Q: What does r2SCAN meta-GGA give for cubic ZrFe4In (F-43m, #216)?
A: The Bader volume averaged over Zr sites is 14.3 Å^3, the Bader volume averaged over Fe sites is 14.0 Å^3 and the Bader volume averaged over In sites is 18.5 Å^3.

Task: estimate the r²SCAN+U result for orthorhombic Mg4Mo3O12 (Pnma, #62).
Answer: calculated band gap 1.24 eV

Q: What does r2SCAN meta-GGA give for tetragonal LiUAsN (P4/nmm, #129)?
A: The atomic volume is 16.1 Å³/atom.

Task: estimate the r²SCAN+U result for trigonal MnSnTeO6 (P321, #150).
Answer: atomic volume 12.0 Å³/atom

Q: What does r²SCAN+rVV10 give for monoclinic Sr3AsN (C2/m, #12)?
A: The electric field gradient V_zz at As is 7.77 ×10²¹ V/m², the EFG asymmetry parameter η at the As site is 0.62, the size of the As NMR quadrupolar coupling C_Q is 58.4 MHz and the maximum arsenic nuclear quadrupole resonance (NQR) frequency is 31.0 MHz.

Q: What does r²SCAN+rVV10 give for monoclinic C9H11Cl3N6Pt (P21/m, #11)?
A: The atomic volume is 11.4 Å³/atom.

Task: estimate the HSE06 hybrid DFT result for monoclinic Rb3ScCr2S6 (C2/m, #12).
Answer: calculated band gap 2.58 eV

Q: What does r²SCAN+rVV10 give for triclinic RbKSnS3 (P-1, #2)?
A: The Bader volume averaged over Rb sites is 29.0 Å^3, the Bader volume averaged over K sites is 22.0 Å^3, the Bader volume averaged over Sn sites is 18.8 Å^3 and the Bader volume averaged over S sites is 38.0 Å^3.

Q: What does r2SCAN meta-GGA give for tetragonal Ba3GaO5 (I4/mcm, #140)?
A: The partial DOS of Ba 5d states at E_F per eV and Ba atom is 0.064, the partial DOS of Ga 4s states at E_F per eV and Ga atom is 0.001, the partial DOS of Ga 4p states at E_F per eV and Ga atom is 0.002 and the partial DOS of O 2p states at E_F per eV and O atom is 0.96.

Q: What does r2SCAN meta-GGA give for trigonal KTlCr2O8 (P-3, #147)?
A: The enthalpy of formation is -1.68 eV atom⁻¹.

As measured, PdTe (kotulskite, nickeline type, P63/mmc) has a density of 9.18 g/cm³.
Task: estimate the r2SCAN meta-GGA result for cubic PdTe (Fm-3m, #225).
Answer: shear modulus μ 26.0 GPa, modulus of elasticity in tension 71.9 GPa, transverse contraction ratio 0.38, D_calc 9.00 g/cc, B 102 GPa and universal anisotropy factor A_U 8.1

Q: What does r²SCAN+rVV10 give for orthorhombic MgBeTe2 (Pmn21, #31)?
A: The average electron effective mass is 0.38 m0.